At the r2SCAN-D4//ωB97X-D3(BJ) level, the gas-phase dissociative electron attachment e⁻ + CrO2(NMe2)2 → CrO2(NMe2)⁻ + NMe2 (remark: not checked against measurements; the double hybrid and the other functionals disagree) shows a minimum energy thermochemically required for the reaction at 0 K of 0.96 eV.